Calculated properties

MgYAu2 [P63/mmc]
functional: r2SCAN-L
density of states within about 0.2 eV of the Fermi level: 0.636 states/eV per atom

Zn11RhLa [P-1], neutral hydrogen at an interstitial site (H_i), relative to the pure elements, supercell of 26 atoms
functional: PBEsol
defect formation energy: 0.08 eV

HfScN (11-20) surface [P3m1], thickness t = 8.0 Å
functional: PBEsol
surface energy: 2.04 J/m2

K2NiF4-type ZrBa2O4, vanadium incorporated on the zirconium sublattice, 1/5 substitution
functional: r2SCAN+D3(BJ)
net spin moment of the cell: 1 μB
largest spin moment on one atom: 0.835 μB

CsPbIBr2 [Cmc21]
functional: PBEsol
remark: doubtful
hole mass (harmonic mean over directions): 0.717 m_e

ordered Ag7Sn0.5Ge0.5 [Amm2], neutral silver vacancy (V_Ag) (site 5 of 7), relative to the pure elements, supercell of 32 atoms
functional: LDA
remark: doubtful: it includes the strain energy of another functional's geometry
defect formation energy: 1.30 eV

VMoSe2Te2 [P3m1], tantalum incorporated on the vanadium sublattice (Ta_V), 1/4 substitution
functional: r2SCAN+rVV10
lattice constant a: 3.464 Å
lattice constant c: 13.55 Å
mean distance from the doped site to its 6 nearest neighbours: 2.658 Å
change in volume per atom: 1.350 %

Ga2CoIr (1 1 0) surface [P4/mmm], thickness t = 4.2 Å
functional: PET-OMat-S (machine-learned potential)
surface energy: 1.37 J/m2

ZnNi2PdSc4 (10-10) surface [R-3m], thickness t = 6.5 Å
functional: HSE06
remark: doubtful: it includes the strain energy of another functional's geometry
surface energy: 1.48 J/m2

IrKCs2F6 [Fm-3m]
functional: PBEsol
calculated smallest direct gap: 2.409 eV

Ni4MgO8 [R-3m], neutral nickel vacancy (V_Ni) (site 2 of 2), relative to the pure elements, supercell of 26 atoms
functional: r2SCAN
defect formation energy: 5.86 eV

coesite (SiO2), beryllium incorporated on the silicon sublattice (Be_Si) (site 2 of 2), 1/8 substitution
functional: PBEsol
substitution energy: 6.18 eV

Ca2Rh2In7Sn [Cm], far pair
functional: HSE06
density of states within about 0.4 eV of the Fermi level: 0.204 states/eV per atom

Pt3Si (1 0 0) surface [Pnma], thickness t = 11.0 Å
functional: PET-OMat-S (machine-learned potential)
surface energy: 1.50 J/m2

CrVTi4N6 [C2/m], neutral nitrogen vacancy (Vac_N) (next to 1 Cr, 3 Ti and 2 V), relative to the pure elements, supercell of 24 atoms
functional: PBEsol
defect formation energy: 1.85 eV

Ni6Ga8Al [R-3]
functional: r2SCAN
lattice constant a: 6.958 Å
lattice constant c: 14.55 Å

MgVO3 [Cmcm], Se substituting for Mg, 1 in 8
functional: r2SCAN
lattice constant a: 5.285 Å
lattice constant b: 10.14 Å
lattice constant c: 5.189 Å
mean distance from the doped site to its 5 nearest neighbours: 2.550 Å
change in volume per atom: 0.263 %

Ir7Co5 [Cmmm]
functional: PET-OMat-S (machine-learned potential)
volume: 13.0 Å³/atom

Al3In4P6As [P1], neutral arsenic-on-phosphorus antisite defect (As_P) (site 3 of 6), 28 atoms per supercell
functional: r2SCAN
mean outward shift of the defect site's first shell of neighbours: 0.060 Å
largest shift of a host atom: 0.069 Å

ordered Cs0.5Rb0.5Au [Amm2]
functional: PBEsol
lowest optical phonon at the zone centre (negative if imaginary): 45.87 cm⁻¹

CuFeZr3 [C2/m]
functional: HSE03
calculated band gap: 0.00 eV

Y5N (11-20) surface [R-3m], thickness t = 3.5 Å
functional: r2SCAN+SOC
calculated band gap: 0.00 eV

Au2CuSn3 [P6322]
functional: PET-MAD-S 1.6 (machine-learned potential)
elastic constant C44: 24.70 GPa
Poisson's ratio (Hill average): 0.402

ordered AgAl0.75In0.25Se2 [C2]
functional: r2SCAN
hole mass (harmonic mean over directions): 0.454 m_e
energy of mixing from AgInSe2 and AgAlSe2 in the I-42d structure: 3.850 meV/atom

Ba2TiSe4, (100) film, about 7 Å thick (on the ordered crystal's own axes), with S for the outermost Se
functional: vdW-DF3-opt1
remark: doubtful: the smearing may have much effect on the result
ionization energy: 4.29 eV

Ti [P6/mmm], (10-11) surface, 6.8 Å film
functional: LDA
work function: 3.93 eV
experiment: Ti (hcp, P63/mmc): work function = 4.33 eV

PdCo (11-20) surface [P-6m2], thickness t = 5.3 Å
functional: HSE06
calculated band gap: 0.00 eV
experiment: bulk Pd0.5Co0.5 (alloy): band gap = 0 eV (metallic, no gap)

Pd5Ba2B4 [C2/m], sulfur incorporated on the boron sublattice (S_B) (9-fold site), 1/12 substitution
functional: SOGGA
density of states within about 0.4 eV of the Fermi level: 0.308 states/eV per atom

Ag3ZrSc4 [P4/mmm], neutral silver vacancy (V_Ag) (14-fold site), relative to the pure elements, supercell of 32 atoms
functional: r2SCAN
defect formation energy: 1.45 eV

NiPd2VGe2 [P2_1/m]
functional: optPBE-vdW
density of states within about 0.4 eV of the Fermi level: 0.643 states/eV per atom

GaCu2Y3Mg3 [P31m], neutral gallium-on-yttrium antisite defect (Ga_Y), 27 atoms per supercell
functional: SOGGA
density of states within about 0.4 eV of the Fermi level: 0.675 states/eV per atom

Fe6SiGe2 [P-62m]
functional: SCAN
volume: 12.0 Å³/atom